DFT results

half-Heusler YPtSb, substitutional Te on the Sb site (Te_{Sb}); DD-RSH-CAM (remark: further charges may be stable); (0/+) thermodynamic transition level above the valence band edge: 0.66 eV; (0/+) thermodynamic transition level below the conduction band edge: 0.00 eV
C5H3CuIN3S (P21/c); r2SCAN+rVV10; E_exfol: 18.0 meV/Å^2; per-atom exfoliation energy: 27 meV atom⁻¹; ionisation energy of the monolayer: 4.84 eV; depth of the monolayer conduction band minimum below the vacuum level: 3.38 eV
Y3IrGa3 (No. 12), (20-1) surface, Y-terminated, with Y and Ga beneath; r²SCAN; direction-averaged surface stress (tensile positive): 0.5 N/m
tetragonal SrZrO3, substitutional Sm on the Sr site (Sm_{Sr}), under the most favorable growth conditions for the defect; r2SCAN with HSE06 band edges (remark: The perfect crystal gains by a distortion that a defect or a carrier set off in another calculation, so it is probably unstable at 0 K, and these numbers are for the undistorted form); defect formation energy ΔH_D,q (q = +1, E_F = E_V): -4.27 eV; defect formation energy ΔH_D,q (q = 0, E_F = E_V): 0.95 eV
monoclinic Ga2O3, pair made of H in an interstitial position and substitutional F on the O site (H_{i}–F_{O}); HSE (remark: shallow levels aren't counted); highest stable charge state: 2 e; most negative stable charge state: 0 e
BiInO3 (Pna21), V on In's site; r2SCAN with HSE06 band edges; (3-/-) thermodynamic transition level above the valence band edge: 3.72 eV; (3-/-) thermodynamic transition level below the conduction band edge: 0.45 eV; (4-/3-) thermodynamic transition level above the valence band edge: 3.96 eV; (4-/3-) thermodynamic transition level below the conduction band edge: 0.22 eV
Nb2Si (No. 62), (001) surface, Nb-terminated, with Si beneath; r²SCAN; surface formation energy: 2.50 J/m²
thortveitite-type Mn2P2O7, (11-1) surface, terminated by a half-occupied layer of O, with O and Mn beneath; r2SCAN+U; surface formation energy: 0.92 J/m²
Y4Al2O9 (P21/c), Mg on Y's site, site 4e at 0.41 0.63 0.06; HSE; (-/+) thermodynamic transition level above the valence band edge: 1.04 eV; (-/+) thermodynamic transition level below the conduction band edge: 5.09 eV
B1 BaSe, H in an interstitial position (H_{i}), under the most favorable growth conditions for the defect; r2SCAN+rVV10 with HSE06 band edges; formation energy with the Fermi level at midgap: 1.71 eV
monoclinic HfO2 (P21/c), C on O's site next to Sr on Hf's site; HSE (remark: C_O–Sr_Hf(+4) may not be converged; the host may rearrange around C_O(+6); C_O(+6) may not be converged; the host may rearrange around Sr_Hf(+2)); pair binding energy (Fermi level at the host's own trapped hole's level, positive means attraction): 0.40 eV
M'-LuTaO4 (P2/c), interstitial Ta; r2SCAN with HSE06 band edges; (+/2+) thermodynamic transition level above the valence band edge: 3.67 eV; (+/2+) thermodynamic transition level below the conduction band edge: 2.09 eV; (0/+) thermodynamic transition level above the valence band edge: 4.40 eV; (0/+) thermodynamic transition level below the conduction band edge: 1.35 eV; (-/0) thermodynamic transition level above the valence band edge: 4.69 eV; (-/0) thermodynamic transition level below the conduction band edge: 1.07 eV
orthorhombic perovskite YGaO3, substitutional Mg on the Y site (Mg_{Y}); HSE; (-/0) thermodynamic transition level above the valence band edge: 0.73 eV; (-/0) thermodynamic transition level below the conduction band edge: 5.08 eV
Ag2HgSiTe2Se2 (No. 5), (110) surface, terminated by a half-occupied layer of Hg, with Te beneath and, on the other side, terminated by a half-occupied layer of Hg, with Se beneath; r2SCAN+rVV10; surface energy γ̄ (mean of top and bottom surfaces): 0.38 J/m²; tensile surface stress averaged over both faces and all in-plane directions: -0.1 N/m
CaSeO4 (No. 64), (110) surface, O-terminated, with O and CaSe beneath, from the bulk band edges; r²SCAN; electron affinity χ: 3.70 eV
Ba3Al2As4 (No. 62), (011) surface, Ba-terminated, with As beneath, from the bulk band edges; r2SCAN+rVV10; electron affinity χ: 1.52 eV
Tl3Cu3Ta2S8 (No. 5), native S interstitial (S_{i}), under the most favorable growth conditions for the defect; r2SCAN+rVV10 with HSE06 band edges (remark: further charges may be stable); formation energy with the Fermi level at midgap: 0.64 eV
dehydroxylated pyrophyllite (Al2Si4O11) (P-1), interstitial Al; r2SCAN+rVV10 with HSE06 band edges; (-/0) thermodynamic transition level above the valence band edge: 5.40 eV; (-/0) thermodynamic transition level below the conduction band edge: 0.71 eV
C (Fd-3m), B on C's site next to S on C's site; r²SCAN; pair binding energy (B_{C}^{-} + S_{C}^{2+} ⇌ (B_{C}–S_{C})^{+}, positive means attraction): 2.96 eV; pair binding energy (B_{C}^{-} + S_{C}^{+} ⇌ (B_{C}–S_{C})^{0}, positive means attraction): 1.66 eV; pair binding energy (B_{C}^{-} + S_{C}^{0} ⇌ (B_{C}–S_{C})^{-}, positive means attraction): 0.68 eV
AgPS (No. 62), substitutional As on the S site (As_{S}); r2SCAN with HSE06 band edges; unpaired-electron count n_unp at a net charge of +1: 0.00; unpaired-electron count n_unp at a net charge of 0: 1; unpaired-electron count n_unp at a net charge of -1: 0.00
C5H3ClCuNS (No. 14), (001) surface, H-terminated, with H, C (out of CH), C (out of CN), Cl (out of CSCl), C, C, CS (out of CSCl), N (out of CN), H (out of CH), Cu and H beneath; r2SCAN+rVV10; outward displacement of the outermost H atoms relative to the slab centre: 0.20 Å
MgSnO3 (No. 161), substitutional vanadium on the Sn site; r2SCAN with HSE06 band edges; zero-phonon transition energy for hole capture by the q = 0 defect: 2.88 eV; relaxation energy for hole capture in charge state 0: 0.99 eV; average phonon energy for hole capture in charge state 0: 69 meV; Huang–Rhys factor (lower bound) for hole capture in the 0 charge state: 14.3; ΔE_b (classical, nonradiative hole capture, q = 0): 0.90 eV; PL peak position for radiative hole capture by the 0 charge state: 1.89 eV
åkermanite-type Ba2CoGe2O7, (110) surface, GeO-terminated, with 2 O beneath, from the bulk band edges; r2SCAN+U; electron affinity χ: 2.79 eV
zinc-blende InP (F-43m), Cd on In's site next to Se on P's site; HSE; pair binding energy (Fermi level at the valence band maximum, positive means attraction): 0.50 eV; pair binding energy (Fermi level in the middle of the gap, positive means attraction): 0.50 eV; pair binding energy (Fermi level at the conduction band minimum, positive means attraction): 0.50 eV; pair binding energy (neutral defects, positive means attraction): 1.85 eV